Simulation summary

hexagonal SnSi5 (space group P-6m2) was studied in MACE-MPA-0 (machine-learned potential), where its atomic volume equals 22.8 Å^3/atom.
Within DFT (PBEsol), tetragonal MgZnO2 (space group P4/mmm) (-3% [100] uniaxial strain) is found to have an atomic volume of 9.4 Å^3/atom.